Relaxed structures from a DFT study of these cases:
- the sublimation Hf2(C5H12N3)6Cl2(s) → Hf2(C5H12N3)6Cl2(g) (C5H12N3 has SMILES CN(C)C(=[N-])N(C)C); molecular crystal
- the sublimation 1/2 Hf2(C5H12N3)6Cl2(s) → HfC15ClH36N9(g) (C5H12N3 has SMILES CN(C)C(=[N-])N(C)C); molecular crystal
- solid Hf2(C5H12N3)6Cl2 (C5H12N3 has SMILES CN(C)C(=[N-])N(C)C); molecular crystal
- gaseous Hf2(C5H12N3)6Cl2 (C5H12N3 has SMILES CN(C)C(=[N-])N(C)C)
- gaseous HfC15ClH36N9, the monomer of Hf2(C5H12N3)6Cl2 (C5H12N3 has SMILES CN(C)C(=[N-])N(C)C)

They can include metastable forms, forms that only their symmetry keeps from distorting, and reference structures, such as a clean host or a free molecule. Many lattices were held, and may come from another functional.

A free molecule (15 C, 1 Cl, 36 H, 1 Hf and 9 N atoms), relaxed in rev-vdW-DF2:
62
pbc="F F F"
H 1.497 2.494 3.906
H -0.242 2.64 4.271
H 0.828 1.729 5.378
H -1.759 0.742 3.531
H -0.977 0.021 4.978
H -0.989 -0.855 3.411
H 2.766 0.494 3.866
H 3.844 1.649 3.023
H 3.758 -0.053 2.488
H 2.766 0.221 0.174
H 1.656 1.604 -0.018
H 3.349 1.884 0.513
H 3.949 -3.749 -0.502
H 2.882 -4.497 -1.727
H 2.356 -4.392 -0.029
H 2.659 -2.356 -3.175
H 3.995 -1.848 -2.087
H 2.507 -0.841 -2.253
H -0.953 -4.024 -0.623
H -1.071 -4.125 1.147
H 0.284 -4.947 0.301
H 1.835 -3.691 1.788
H 0.563 -2.67 2.512
H 1.897 -1.905 1.608
H -0.901 4.294 -2.577
H -1.594 3.992 -4.198
H -2.662 4.084 -2.764
H -0.16 0.724 -3.03
H 0.187 2.15 -4.071
H 0.5 2.216 -2.307
H -3.954 1.545 0.058
H -5.425 2.053 -0.838
H -4.741 0.405 -1.057
H -3.683 2.339 -4.05
H -4.974 1.262 -3.457
H -5.089 3.025 -3.178
Cl -2.909 -1.922 0.816
N 0.023 0.185 1.301
N 0.223 -1.541 -1.552
N -1.847 0.781 -1.148
C 0.775 0.657 2.222
C 0.968 -2.294 -0.835
C -2.325 1.649 -1.963
N 0.375 0.74 3.563
N 2.074 1.126 1.979
N 2.306 -2.562 -1.084
N 0.409 -2.809 0.428
N -1.54 2.306 -2.914
N -3.673 2.012 -1.968
C 0.634 1.963 4.318
C -0.907 0.13 3.885
C 3.163 0.791 2.89
C 2.481 1.21 0.587
C 2.899 -3.864 -0.817
C 2.901 -1.863 -2.214
C -0.368 -4.05 0.305
C 1.23 -2.776 1.641
C -1.687 3.741 -3.127
C -0.182 1.819 -3.087
C -4.492 1.471 -0.894
C -4.389 2.174 -3.229
Hf -1.04 -0.688 -0.117
